## ZrNi₂Ga₅ (I4/mmm)
r2SCAN meta-GGA results
reflectivity at 450 nm: 52 %
reflectivity at 550 nm: 54 %
reflectivity at 633 nm: 57 %
reflectivity at 650 nm: 58 %

## CaZn₂BiSb (P3m1)
r²SCAN+rVV10 results
reflectivity at 450 nm: 51 %
reflectivity at 550 nm: 46 %
reflectivity at 633 nm: 44 %
reflectivity at 650 nm: 44 %

## Fe₃Ni (P4/mmm)
r2SCAN meta-GGA results
reflectivity at 450 nm: 54 %
reflectivity at 550 nm: 55 %
reflectivity at 633 nm: 56 %
reflectivity at 650 nm: 57 %

## FeZnGe (Pmmm)
r2SCAN meta-GGA results
reflectivity at 450 nm: 59 %
reflectivity at 550 nm: 54 %
reflectivity at 633 nm: 51 %
reflectivity at 650 nm: 51 %